Simulation summary

4H-SiC in P63mc, complex of a vanadium dopant on a silicon site and a chlorine dopant on a carbon site, 4H polytype, charge +1, spin 3/2, on the quasi-cubic site of C and the quasi-cubic site of Si, about Cs symmetry, nucleus: V with 4 C at 1.98 to 2.43 Å and 1 Cl at 2.35 Å, part of the defect and with the most spin by DD-PBE0 on HSE06 geometries (remark: transition-metal guests' couplings missed their lab check; the orbital term is left out, and may be large) -> A_iso(⁵¹V) -66.4 MHz, axial anisotropy (A∥ − A_iso)/2 of the ⁵¹V hyperfine tensor 26.8 MHz